Simulation summary

The band of the Si-O stretch of OH bonded to Si (mixed with the bend of OH bonded to Si; motion of the slab's own bonds; the higher in wavenumber of 2 such; 2 modes per cell) at the reacting site before the step O-H* + Hf(MeCp)2Me(OMe) → O-Hf(MeCp)2Me* + MeOH on α-cristobalite SiO$_{2}$(101) with a single-silanol density of 4.9 nm⁻² (lateral cell size 1.6 nm²) was studied in DFT (PBEsol) (remark: not checked against measurements), where its integrated IR absorption intensity per cell, polarised along the surface normal equals 12 km/mol.
Within rev-vdW-DF2, the band of the symmetric C-H stretch of CH3 bonded to N (2 modes per cell) at the reacting site after the step SiMe3(NMe2) → SiMe3* + NMe2* on bare Si(100), with buckled dimers (p(2×2)) (1.2 nm² cell) (remark: not checked against measurements; the product may have lower forms) is found to have an integrated IR absorption intensity per cell, polarised along the surface normal of 20 km/mol.
The band of the antisymmetric N-C stretch of CH3 bonded to N (mixed with the rock of CH3 bonded to N; 2 modes per cell) at the reacting site after the step N-H* + HfCp(NMe2)3 → N-Hf(C5H5)(NMe2)2* + HNMe2 on (0001) face of beta-Si$_{3}$N$_{4}$ carrying 6.0 NH$_{2}$ sites and 6.0 NH sites per nm² (lateral cell size 1.5 nm²) was studied in DFT (PBEsol) (remark: not checked against measurements; the product may have lower forms; rough, from few k-points), where its I$_{IR}$ per cell (in-plane, x + y) equals 74 km/mol.